With SOGGA, we obtain for neutral silicon on the carbon site (SiC) (site 2 of 2) in Ge₂Si₃C₃ (Amm2) (32-atom cell, from the pure elements) (remark: doubtful: it includes the strain energy of another functional's geometry) an E_f of 0.3 eV.
With r2SCAN meta-GGA, we obtain for the Ta₃TiC₄(112̄0) surface (R3̄m) (6.2 Å film) a mean nearest-neighbor separation of 2.096 Å, a z_max − z_min of the slab's atomic positions of 4.742 Å and a separation of the closest pair of atoms of 2.043 Å.
Calculations on the (10-10) surface of Sc6IrSb2 (P-62m) (6.6 Å film) with r²SCAN+SOC yield a density of states within about 0.2 eV of the Fermi energy of 1.025 states/eV per atom.
Calculations on the Ti₂GaC MAX phase(101̄0) surface (13.2 Å film) with HSE06 hybrid DFT (remark: doubtful: it includes the strain energy of another functional's geometry) yield a surface formation energy of 2.9 J m-2.
With RS-DDH, we obtain for neutral aluminum on the arsenic site (AlAs) (site 1 of 7) in InAl₇As₇Sb (Cm) (48-atom cell) a net spin magnetic moment per cell of 2 μB and a largest atomic spin magnetic moment of 0.186 μB.
With r2SCAN meta-GGA, we obtain for a substitutional copper impurity at the chromium site (CuCr) in MgCrPd₆ (Pmmm) (1 in 4) an energy of substitution of 0.5 eV.
With SG4, we obtain for a neutral Hf interstitial in Hf2Zr2TaSe10 (P-3m1) (45-atom cell) a density of states within about 0.4 eV of the Fermi energy of 0.351 states/eV per atom.
With HSE06 hybrid DFT, we obtain for a neutral barium vacancy (VBa) (9-fold site) in Ba₃Sc₂O₇ (I4/mmm) (60-atom cell) (remark: doubtful: a missing or small moment may come from starting with too little spin, or none) a density of states within about 0.4 eV of the Fermi energy of 0.761 states/eV per atom.
Calculations on a substitutional bismuth impurity at the selenium site (BiSe) in W₂SSeTe₂ (P3m1) (1 in 4) with rev-vdW-DF2 yield an energy of substitution of 2.2 eV.
With r²SCAN+SOC, we obtain for a neutral native boron interstitial (Bᵢ) in Ca₃Pt₆B₂Si (C2/m) (36-atom cell, from the pure elements) (remark: doubtful: it includes the strain energy of another functional's geometry) an E_f of 2.2 eV.
With DFT (PBEsol), we obtain for a substitutional iron impurity at the aluminum site (FeAl) (3-fold site) in nickel trialuminide (Pnma) (8.33% Fe) a ⟨d_NN⟩ (dopant site, 3-fold coordination) of 2.388 Å and a relative change in volume per atom of -4.956 %.
With r2SCAN meta-GGA, we obtain for neutral molybdenum on the tantalum site (MoTa) in TaMo₄ (I4/mmm) (25-atom cell) a density of states within about 0.4 eV of the Fermi energy of 0.491 states/eV per atom.